At the r2SCAN level, a Ga atom (with a share of the trapped electrons; neighbours O at 1.87, 1.87 and 1.93 Å; nearest metal Zn at 2.32 Å; 3.42 Å from the defect) at an O vacancy holding one H (charge -1; as H on metal; the missing O was bonded to 1 In and 2 Zn; nearest metals Zn at 1.9 Å, In at 2.4 Å, Zn at 2.8 Å, Ga at 3.2 Å and Ga at 3.4 Å) in low-density a-InGaZnO4 (ρ = 5.24 g/cm³) (remark: a learned potential made the glass; metals trap two of the electrons, and in HSE06 such forms are almost never as stable as charge +1) shows an increase in s-electron count within the atomic sphere relative to the same atom without the defect of 0.09. At the r2SCAN level, an In atom (with a share of the trapped electrons; neighbours O at 2.09, 2.15, 2.38 and 2.54 Å; nearest metal Zn at 2.61 Å; 3.06 Å from the defect) at interstitial H (charge -1; as a hydroxyl; nearest metals In at 2.7 Å, In at 2.7 Å, In at 2.9 Å, In at 3.1 Å and Zn at 3.1 Å) in a-InZnO (In:Zn = 1:1) (remark: a learned potential made the glass; it may ionize in a larger cell; metals trap two of the electrons, and in HSE06 such forms are almost never as stable as charge +1; includes a lasting rearrangement of the glass) shows an increase in s-electron count within the atomic sphere relative to the same atom without the defect of 0.16. According to r2SCAN, an In atom (with a share of the trapped electrons; neighbours O at 2.15, 2.18 and 2.18 Å; nearest metal In at 3.07 Å; 2.86 Å from the defect) at interstitial H (charge -1; as a hydroxyl; nearest metals Zn at 2.4 Å, Zn at 2.5 Å, In at 2.5 Å, Zn at 2.5 Å and In at 2.9 Å) in amorphous mixed oxide of indium, gallium and zinc in the atomic proportions 5:1:6 (remark: a learned potential made the glass; metals trap two of the electrons, and in HSE06 such forms are almost never as stable as charge +1; includes a lasting rearrangement of the glass) has an increase in s-electron count within the atomic sphere relative to the same atom without the defect of 0.16. According to r2SCAN, a Zn atom (with a share of the trapped electrons; neighbours O at 1.95 and 2.09 Å; nearest metal Ga at 2.49 Å; 1.45 Å from the defect) at an O vacancy (charge 0; the missing O was bonded to 1 Ga and 2 Zn; nearest metals Zn at 1.4 Å, Ga at 1.5 Å, Zn at 2.2 Å, Ga at 3.2 Å and Ga at 3.5 Å) in a-GaZnO (Ga:Zn = 1:2) (remark: a learned potential made the glass) has an increase in s-electron count within the atomic sphere relative to the same atom without the defect of 0.10. According to r2SCAN, an In atom (with a share of the trapped electrons; neighbours O at 2.19, 2.20, 2.23 and 2.25 Å; nearest metal In at 2.89 Å; 4.91 Å from the defect) at interstitial H (charge -1; as a hydroxyl; nearest metals Ga at 2.4 Å, Ga at 2.7 Å, In at 2.7 Å, Ga at 2.8 Å and Ga at 3.1 Å) in amorphous mixed oxide of indium, gallium and zinc in the atomic proportions 2:1:1 (remark: a learned potential made the glass; the structure isn't a minimum in HSE06; it may ionize in a larger cell; metals trap two of the electrons, and in HSE06 such forms are almost never as stable as charge +1) has an increase in s-electron count within the atomic sphere relative to the same atom without the defect of 0.09. According to r2SCAN, an In atom (with a share of the trapped electrons; neighbours O at 2.12, 2.27, 2.29, 2.34 and 2.36 Å; nearest metal Zn at 2.84 Å; 2.01 Å from the defect) at an O vacancy (charge 0; the missing O was bonded to 3 In; nearest metals In at 2.0 Å, Zn at 2.2 Å, In at 2.4 Å, In at 2.5 Å and In at 2.9 Å) in amorphous mixed oxide of indium, gallium and zinc in the atomic proportions 5:1:3 (remark: a learned potential made the glass; the structure isn't a minimum in HSE06; it may ionize in a larger cell) has an increase in s-electron count within the atomic sphere relative to the same atom without the defect of 0.09. At the r2SCAN level, a Ga atom (with a share of the trapped electrons; neighbours O at 1.82, 1.91 and 1.92 Å; nearest metal In at 2.69 Å; 1.37 Å from the defect) at an O vacancy (charge 0; the missing O was bonded to 1 In, 1 Ga and 1 Zn; nearest metals Ga at 1.4 Å, Zn at 2.0 Å, In at 2.0 Å, In at 3.3 Å and Zn at 3.4 Å) in amorphous mixed oxide of indium, gallium and zinc in the atomic proportions 2:3:1 (remark: a learned potential made the glass) shows an increase in s-electron count within the atomic sphere relative to the same atom without the defect of 0.07. According to r2SCAN, a Ga atom (with a share of the trapped electrons; neighbours O at 1.88, 1.90 and 1.94 Å; nearest metal Ga at 2.51 Å; 1.44 Å from the defect) at an O vacancy (charge 0; the missing O was bonded to 1 In and 3 Ga; nearest metals Ga at 1.4 Å, Ga at 1.5 Å, Ga at 2.4 Å, In at 2.4 Å and Ga at 3.2 Å) in amorphous mixed oxide of indium, gallium and zinc in the atomic proportions 1:3:2 (remark: a learned potential made the glass) has an increase in s-electron count within the atomic sphere relative to the same atom without the defect of 0.07. According to r2SCAN, an In atom (with a share of the trapped electrons; neighbours O at 2.16, 2.20, 2.27 and 2.33 Å; nearest metal In at 2.85 Å; 4.42 Å from the defect) at interstitial H (charge -1; as a hydroxyl; nearest metals In at 2.2 Å, In at 2.4 Å, In at 2.5 Å, In at 3.0 Å and In at 3.4 Å) in amorphous In2O3 (remark: a learned potential made the glass; it may ionize in a larger cell; metals trap two of the electrons, and in HSE06 such forms are almost never as stable as charge +1) has an increase in s-electron count within the atomic sphere relative to the same atom without the defect of 0.17. According to r2SCAN, an In atom (with a share of the trapped electrons; neighbours O at 2.05, 2.09, 2.15 and 2.23 Å; nearest metal In at 2.91 Å; 2.16 Å from the defect) at an O vacancy holding one H (charge -1; as H on metal; the missing O was bonded to 3 In and 1 Ga; nearest metals In at 1.7 Å, Ga at 2.2 Å, In at 2.2 Å, Ga at 2.5 Å and Ga at 3.5 Å) in a-InGaO (In:Ga = 2:1) (remark: a learned potential made the glass; metals trap two of the electrons, and in HSE06 such forms are almost never as stable as charge +1) has an increase in s-electron count within the atomic sphere relative to the same atom without the defect of 0.05. At the r2SCAN level, an In atom (with a share of the trapped electrons; neighbours O at 2.07, 2.16, 2.25 and 2.55 Å; nearest metal Ga at 2.57 Å; 5.26 Å from the defect) at interstitial H (charge -1; as a hydroxyl; nearest metals In at 2.6 Å, Ga at 2.7 Å, In at 2.7 Å, In at 3.1 Å and Zn at 3.2 Å) in amorphous In-Ga-Zn oxide (In:Ga:Zn = 10:1:1) (remark: a learned potential made the glass; metals trap two of the electrons, and in HSE06 such forms are almost never as stable as charge +1; includes a lasting rearrangement of the glass) shows an increase in s-electron count within the atomic sphere relative to the same atom without the defect of 0.13. At the r2SCAN level, a Zn atom (with a share of the trapped electrons; neighbours O at 1.93 and 2.04 Å; nearest metal Zn at 2.48 Å; 2.03 Å from the defect) at an O vacancy holding one H (charge -1; as H on metal; the missing O was bonded to 1 In and 3 Zn; nearest metals Zn at 1.9 Å, Zn at 2.0 Å, Zn at 2.1 Å, In at 2.1 Å and Zn at 3.0 Å) in a-InZnO (In:Zn = 1:3) (remark: a learned potential made the glass; it may ionize in a larger cell; metals trap two of the electrons, and in HSE06 such forms are almost never as stable as charge +1) shows an increase in s-electron count within the atomic sphere relative to the same atom without the defect of 0.10. According to r2SCAN, an In atom (with a share of the trapped electrons; neighbours O at 2.11, 2.20, 2.24 and 2.31 Å; nearest metal In at 2.71 Å; 4.65 Å from the defect) at an O vacancy holding one H (charge -1; as H on metal; the missing O was bonded to 2 In and 2 Ga; nearest metals Ga at 2.0 Å, In at 2.2 Å, In at 2.4 Å, Ga at 2.5 Å and Ga at 3.3 Å) in a-InGaO (In:Ga = 3:1) (remark: a learned potential made the glass; it may ionize in a larger cell; metals trap two of the electrons, and in HSE06 such forms are almost never as stable as charge +1; includes a lasting rearrangement of the glass) has an increase in s-electron count within the atomic sphere relative to the same atom without the defect of 0.16. At the r2SCAN level, a Ga atom (with a share of the trapped electrons; neighbours O at 1.84, 1.94, 2.04 and 2.12 Å; nearest metal In at 2.76 Å; 1.73 Å from the defect) at an O vacancy (charge 0; the missing O was bonded to 3 In and 1 Ga; nearest metals Ga at 1.7 Å, In at 2.0 Å, In at 2.5 Å, In at 2.7 Å and In at 3.2 Å) in a-InGaO (In:Ga = 1:1) (remark: a learned potential made the glass; it may ionize in a larger cell) shows an increase in s-electron count within the atomic sphere relative to the same atom without the defect of 0.10. According to r2SCAN, an In atom (with a share of the trapped electrons; neighbours O at 2.10, 2.20 and 2.21 Å; nearest metal In at 2.86 Å; 1.7 Å from the defect) at an O vacancy holding one H (charge -1; as H on metal; the missing O was bonded to 1 In, 1 Ga and 2 Zn; nearest metals In at 1.7 Å, In at 2.1 Å, Zn at 2.2 Å, Ga at 2.7 Å and Zn at 3.2 Å) in amorphous mixed oxide of indium, gallium and zinc in the atomic proportions 1:1:2 (remark: a learned potential made the glass; metals trap two of the electrons, and in HSE06 such forms are almost never as stable as charge +1; includes a lasting rearrangement of the glass) has an increase in s-electron count within the atomic sphere relative to the same atom without the defect of 0.13. According to r2SCAN, an In atom (with a share of the trapped electrons; neighbours O at 2.10, 2.16, 2.16, 2.18 and 2.52 Å; nearest metal Ga at 3.19 Å; 2.14 Å from the defect) at an O vacancy (charge 0; the missing O was bonded to 3 In and 1 Ga; nearest metals In at 2.1 Å, In at 2.1 Å, Ga at 2.2 Å, In at 2.4 Å and In at 2.6 Å) in amorphous mixed oxide of indium, gallium and zinc in the atomic proportions 3:1:1 (remark: a learned potential made the glass; it may ionize in a larger cell) has an increase in s-electron count within the atomic sphere relative to the same atom without the defect of 0.06.